Simulation summary

With DFT-r2SCAN, we obtain for the (10-11) surface plane of Hf6InN (R-3) (Hf-terminated, with Hf and Hf beneath) a work function Φ of 3.35 eV.
Calculations on the (02-21) surface plane of α-Cr5Al8 (Cr-terminated, with CrAl2 beneath) with DFT-r2SCAN yield a work function Φ of 4.08 eV.
Calculations on the (001) surface of ScCoP (Pnma) (ending in Sc over P) with DFT-r2SCAN yield a work function Φ of 2.89 eV.
With r2SCAN+rVV10, we obtain for the (001) surface of Sb2F13 (P-1) (ending in F over F) (remark: The work function lies outside the usual range, so it may be wrong) a work function Φ of 11.01 eV.
With DFT-r2SCAN, we obtain for the (111) surface of V6GaSi (Pm-3) (ending in half a plane of Si over 3 V) a work function Φ of 4.01 eV.
With DFT-r2SCAN, we obtain for the (010) surface plane of SmRu2B2 (Fddd) (B-terminated, with SmRu2 beneath) a work function Φ of 4.04 eV.
With DFT-r2SCAN, we obtain for the (11-21) surface plane of YbZn2As2 (P-3m1) (Zn-terminated, with As beneath) a work function Φ of 4.62 eV.
Calculations on the (100) surface plane of Ti3Sb (Pm-3n) (Ti-terminated, with Ti2Sb beneath) with DFT-r2SCAN yield a work function Φ of 3.11 eV.
Calculations on the (0001) surface of YbB2 (P6/mmm) (ending in half a plane of Yb over 2 B) with DFT-r2SCAN yield a work function Φ of 2.96 eV.
With DFT-r2SCAN, we obtain for the (10-12) surface plane of GdAuSn (P6_3mc) (Au-terminated, with Sn beneath) a work function Φ of 3.75 eV.
Calculations on the (001) surface plane of AlTi2O5 (Cmcm) (Ti-terminated, with O beneath) with DFT-r2SCAN yield a work function Φ of 3.64 eV.
Calculations on the (0001) surface plane of YSc2Mg6 (P6/mmm) (terminated by half a plane of YSc2, with 6 Mg beneath) with DFT-r2SCAN yield a work function Φ of 2.97 eV.
Calculations on the (0001) surface of CaNiAl9 (P63/mmc) (ending in CaNiAl3 over 3 Al) with DFT-r2SCAN yield a work function Φ of 4.08 eV.
With DFT-r2SCAN, we obtain for the (001) surface plane of UMn2Ge2 (I4/mmm) (U-terminated, with Ge beneath) a work function Φ of 2.88 eV.
With DFT-r2SCAN, we obtain for the (0001) surface plane of RuIr2 (P-3m1) (Ir-terminated, with Ru beneath) a work function Φ of 5.28 eV.
With r2SCAN+rVV10, we obtain for the (0001) surface of CdIn4Sb4Se (R3m) (ending in Cd over Se) a work function Φ of 3.13 eV.